At the PBE0@PBE level, monoclinic LiPS3 (110) in C2/m (11.3 Å film) shows a calculated Eg (direct) of 4.056 eV.